First-principles data

compound	case	theory	remark	unit-cell parameter a [Å]	b [Å]	unit-cell dimension along the c axis [Å]
polar orthorhombic (Pca2_1) HfO2, La on 12.5% of cation sites, Si on 6.25% of cation sites, compensating O vacancies on 3.12% of O sites	relaxed lattice parameters and positions (zero stress), one Hf26La4Si2O62 SQS, no configurational averaging	r²SCAN	not checked against measurements	5.280	5.116	5.142